First-principles data

According to r2SCAN+rVV10, a polar Pca2_1 ZrO2(111) slab between the (0001) faces of two ruthenium electrodes shorted together (6 cation planes thick, hcp Ru strained to fit the film, abrupt single-domain model, polarization counted from cubic fluorite, polarized from bottom to top, with one O vacancy just above cation plane 1 from the bottom (by its place in the cubic fluorite), on a site that is threefold in the bulk, one per 46 Å², neutral cell) (remark: not checked against measurements; the vacancy moved to another sort of site, and these values are for that one) has a shortest vacancy–Zr distance after geometry optimization of 2.04 angstrom, a shortest vacancy–Ru distance after geometry optimization of 1.80 angstrom and a shortest vacancy–O distance after geometry optimization of 2.20 angstrom.